DFT results

r2SCAN run on AgAsO₅Sn (No. 15) finished: b-axis hole effective mass = 2.8 m0, hole mass mh at 8 degrees from [101] = 4.8 m0, hole mass mh at 11 degrees from [101̄] = 5.3 m0